DFT results

## amorphous InGaZnO4, Zn atom (bonded to 4 O; 3.48 Å from the defect) at an O vacancy holding two H (charge +2; as one H on metal and a hydroxyl; the missing O was bonded to 2 Ga and 1 Zn; nearest metals Ga at 2.0 Å, Zn at 2.1 Å, Ga at 2.5 Å, Ga at 3.1 Å and In at 3.4 Å)
DFT-r2SCAN results
remark: not checked against measurements; a learned potential made the glass; without the cell's charged background, about 0.2 eV higher per unit of positive charge; with the core hole its sign may differ
initial-state Zn 1s binding-energy shift (relative to its element's mean in the defect-free film): 0.20 eV
initial-state Zn 1s binding-energy shift (relative to the same atom without the defect): 0.19 eV